DFT results

Task: estimate the ωB97X-D3(BJ) result for gaseous COI2⁺ (doublet, cation of: diiodooxocarbon).
Answer: distance between the carbon and oxygen atoms 1.150 Å, distance from central C to ligand I 2.133 Å, ∠I–C–I 93 ° and I–C–O interatomic angle 133 °

Q: What does ωB97X-D3(BJ) give for the product complex of the gas-phase reaction H2O + Si(OCH3)(OSiH3)3 → Si(OH)(OSiH3)3 + CH3OH (singlet; second reactant: a molecular model of a methoxy group; surface modeled: silica)?
A: The d(C–O) for the bond formed by the reaction is 1.43 Å and the carbon-oxygen bond order from Mayer analysis for the bond that the reaction forms is 0.93.